Computed values

compound, space group, functional, remark, "energy of mixing ΔE_mix (reference states: NbS₂ and WS₂, both in space group R3̄m) [meV atom⁻¹]"
NbW₃S₈, R3̄m, LDA, doubtful: it includes the strain energy of another functional's geometry, -9.366